Simulation summary

DFT-HSE06 run on LuFe4Ge2 in #136, (100) surface plane, d_slab = 10.5 Å finished: calculated bandgap energy = 0.0 eV
HSEsol run on ordered In0.6Ga0.4Te in #139 finished: calculated bandgap energy = 0.0 eV
DFT-PBEsol run on ordered HgSe0.2Te0.8 in #8, (010) surface plane, d_slab = 9.1 Å (remark: doubtful: the cells may differ in a second way, such as a distortion that only some of them made, so their differences needn't come from the stated change) finished: calculated bandgap energy = 0.6 eV
HSE06+D3(BJ) run on ordered HfS1.4Se0.6 in #8, 2D sheet, N = 2 layers finished: calculated bandgap energy = 1.7 eV
HSE03 run on Au6Ag2Zn3 in C2/m, (100) surface, 9.2 Å film finished: calculated bandgap energy = 0.0 eV
DFT-HSE06 run on V8Ir in #139, (110) surface plane, d_slab = 12.6 Å finished: calculated bandgap energy = 0.0 eV
DFT-r2SCAN run on RuAl8 in I4/mmm, (110) surface, 11.9 Å film finished: calculated bandgap energy = 0.0 eV
DFT-HSE06 run on KTlCl2 in #160, (11-20) surface plane, d_slab = 4.3 Å finished: calculated bandgap energy = 4.7 eV
r2SCAN+D4+SOC run on AuBi2Sb in #166, (10-10) surface plane, d_slab = 7.4 Å finished: calculated bandgap energy = 0.0 eV
WC run on ScAsTe in #62, (010) surface plane, d_slab = 7.8 Å finished: calculated bandgap energy = 0.3 eV
HSE12 run on ordered AgAl0.5Ga0.5Te2 in #4 finished: calculated bandgap energy = 1.9 eV
HSE12s run on Ti2Ni2Al in #127, (100) surface plane, d_slab = 13.4 Å finished: calculated bandgap energy = 0.0 eV